crystal & space group & system & theory & remark & result \\
\hline
Al$_{4}$TeSe$_{2}$S & P3m1 & P substitutional on Se (P$_\text{Se}$) (site 2 of 2), 1 in every 8 substituted & PBE+D3(BJ) & doubtful: the moment doesn't fit the electron count, so bands are partly filled on this k-mesh & net spin moment of the cell 0.620 μB; largest spin moment on one atom 0.063 μB \\
GeSi$_{4}$C(11-20) slab & P3m1 & thickness t = 5.5 Å & PET-MAD-S 1.6 (machine-learned potential) & - & surface energy 1.22 J/m2 \\
zirconium bromide (ZrBr$_{3}$) & P6$_{3}$/mcm & neutral Zr vacancy defect (Vac$_\text{Zr}$), cell size N$_{atoms}$ = 24 & optB88-vdW & doubtful: the average over energy may be far from the value at the Fermi level itself, and can even change the other way & density of states within about 0.4 eV of the Fermi level 0.024 states/eV per atom \\
SnGe$_{2}$SeTe$_{2}$ & P3m1 & neutral Ge vacancy defect (Vac$_\text{Ge}$) (next to 3 Se and 3 Te), 24-atom supercell, referenced to the pure elements & rev-vdW-DF2 & - & formation energy 0.72 eV \\
WRuO4 & P-421m & (001) surface, 17.0 Å film & PBEsol & - & surface energy 1.92 J/m2 \\
lanthanum yttrium aluminum oxide (LaYAl$_{2}$O$_{6}$) & R32 & Sr substitutional on Y (Sr$_\text{Y}$), 1 in every 4 substituted & PBE & - & lattice constant a 5.376 Å; lattice constant c 13.03 Å; mean distance from the doped site to its 3 nearest neighbours 2.483 Å; change in volume per atom 0.747 % \\
Fe-Pt compound Fe$_{3}$Pt & - & (111) thin film, thickness of about 9 Å, with substitution of the outermost Fe by Ni & PW91 & doubtful & spin polarisation near the Fermi level -70.58 % \\
rock-salt ZrN(001) slab & - & thickness t = 6.9 Å & PBE & - & surface energy 1.38 J/m2 \\